Computed values

We ran r2SCAN on r2SCAN+rVV10 geometries on a surface Mo atom (bonded to 10 Mo, and to Br of the adsorbate; level with the adsorbate-free surface's top heavy atom; one of 2 alike) beside intact adsorbed HBr on clean Mo(110) (adsorbed at an areal density of 0.89/nm²) (remark: at best metastable, as a reacted form is lower) and found that its Bader charge of Mo (ground state) is 0.04 e and its Bader charge of Mo (with the core hole, counting its charge) is -0.39 e.